{"compound": "amorphous HfO2 with 6.7 F per nm²", "system": "reaction [C6H7N]* + HfCl4 → [C6H7N]·HfCl4 at a full inhibitor layer of aniline (bound by aniline → aniline*; 3.3 per nm²), less one molecule per cell,, 1.19 nm² cell", "method": "rev-vdW-DF2//r²SCAN+rVV10", "remark": "not checked against measurements; one patch of a glass that a learned potential made; the slab has a lower form", "saddle-point energy relative to the isolated reactants [eV]": -0.09, "E_a from the adsorbed state [eV]": 0.93, "E(adsorbed products) − E(separated reactants) [eV]": -0.51, "overall reaction energy, separated reactants to separated products [eV]": 0.54}